First-principles data

monoclinic SnGeSSe (Pm), shear strain of +1.5% between the [010] and [100] directions / rev-vdW-DF2 / mean distance to the nearest neighbour: 2.590 Å / shortest distance from Se to its first shell of neighbours: 2.611 Å / longest distance from Se to its first shell of neighbours: 2.809 Å
rhombohedral Mn2STe (R-3m), -2.4% [0001] uniaxial strain / PBEsol (remark: doubtful) / density of states within about 0.2 eV of the Fermi level: 0.239 states/eV per atom
FeNi5O6 (C2/m), +2% biaxial strain in the (001) plane / PBE (remark: not the ground state) / lattice constant a: 15.89 Å / lattice constant b: 3.057 Å / lattice constant c: 5.104 Å / density: 6.333 g/cm³ / mean distance to the nearest neighbour: 2.104 Å / shortest distance from Fe to its first shell of neighbours: 2.081 Å
tetragonal GaSb (P4/mmm), under 3 GPa pressure / r²SCAN / density of states within about 0.2 eV of the Fermi level: 0.430 states/eV per atom
hcp Zn, under 10 GPa pressure / PBEsol (remark: doubtful) / mean Fermi velocity: 14.20 10⁵ m/s
NbMoS4 (P-6m2), +4.5% biaxial strain in the (0001) plane / PBE+D3(BJ) / strain normal to the (0001) plane: -1.205 %
hexagonal Li3P, +2% equibiaxial strain in (0001) / PBEsol / lattice constant a: 4.314 Å / lattice constant c: 7.547 Å / density: 1.414 g/cm³ / mean distance to the nearest neighbour: 2.502 Å / shortest distance from P to its first shell of neighbours: 2.491 Å / longest distance from P to its first shell of neighbours: 2.791 Å [measured: unstrained Li3P (Na3As type, P63/mmc): a = 4.26, c = 7.58 Å, density 1.43 g/cm³ (298 K)]
trigonal Ag2Co7Sn3 (P3m1) / PBEsol / computed band gap: 0.00 eV